[HSE06] Sc3La2P4As (Imm2, No. 44), +1.6% biaxial strain in the (010) plane: volume = 23.3 Å³/atom
[vdW-DF2] Mg2ZrIn5 (C222): volume = 26.5 Å³/atom
[PBEsol] Ga3PAs2 (I-4m2, No. 119), -1.2% biaxial strain in the (001) plane (remark: without LO-TO splitting): highest-frequency Γ mode without LO–TO splitting = 354 cm-1
[HSE06] AuPdRhZr (Pmmm, No. 47): bulk modulus K = 197 GPa
[PBEsol+DMFT] Cr2V (I4/mmm, No. 139): largest persistent d-electron local moment in the paramagnet = 0.091 Bohr magnetons, largest instantaneous d-electron local moment = 1.931 Bohr magnetons, quasiparticle mass enhancement = 1.204
[HSE06] ZnMg3O4 (C2/m, No. 12): calculated Eg (direct) = 5.625 eV
[PBEsol] Pt3TeO2Se3 (Cm, No. 8) (remark: doubtful: it includes the strain energy of another functional's geometry): formation energy = -0.33 eV per atom
[MEAM (force field)] Ni4FeMn (Pmmm, No. 47) (remark: doubtful: it relaxed to a cell whose proportions differ from the given one's by over 8%): volume = 11.4 Å³/atom